{"formula": "(130)-oriented Ba4LaO4N surface", "sg": "#79", "xc": "r²SCAN", "ionisation energy [eV]": 1.93}
{"formula": "(001)-oriented AgHg2InS4 surface", "sg": "#121", "xc": "r²SCAN", "ionisation energy [eV]": 5.73}
{"formula": "(111)-oriented cubic Sc2O3 surface", "xc": "r²SCAN", "ionisation energy [eV]": 6.37}
{"formula": "Mg3(AsO4)2", "sg": "Cmce", "case": "(130) surface", "xc": "r2SCAN+U", "ionisation energy [eV]": 7.32}
{"formula": "(0001)-oriented NaBeSb surface", "sg": "#194", "xc": "r²SCAN", "ionisation energy [eV]": 2.22}
{"formula": "(110)-oriented BeAl2SiN4 surface", "sg": "#31", "xc": "r²SCAN", "ionisation energy [eV]": 6.08}
{"formula": "(010)-oriented InAl2As3 surface", "sg": "#9", "xc": "r2SCAN+rVV10", "ionisation energy [eV]": 5.45}
{"formula": "(101)-oriented Cs3Ta(O2)4 surface", "sg": "#121", "xc": "r²SCAN", "ionisation energy [eV]": 3.67}
{"formula": "(001)-oriented CuCrAs2Se6 surface", "sg": "#5", "xc": "r2SCAN+rVV10", "ionisation energy [eV]": 5.32}
{"formula": "CdIn4Sb4S", "sg": "R3m", "case": "(11-20) surface", "xc": "r2SCAN+rVV10", "ionisation energy [eV]": 4.91}
{"formula": "(101)-oriented CuMg2V2O8 surface", "sg": "#14", "xc": "r2SCAN+U", "ionisation energy [eV]": 7.46}
{"formula": "(0001)-oriented ZnGeO3 ilmenite surface", "xc": "r²SCAN", "ionisation energy [eV]": 6.73}
{"formula": "(001)-oriented Na2NiVF7 surface", "sg": "#74", "xc": "r²SCAN", "ionisation energy [eV]": 4.73}
{"formula": "(110)-oriented AuSbTe surface", "sg": "#15", "xc": "r2SCAN+rVV10", "ionisation energy [eV]": 4.88}
{"formula": "(010)-oriented CdSiAsP surface", "sg": "#9", "xc": "r2SCAN+rVV10", "ionisation energy [eV]": 5.54}
{"formula": "Pb2Bi2Te5", "sg": "P-3m1", "case": "(0001) surface", "xc": "vdW-DF3-opt2", "ionisation energy [eV]": 5.64}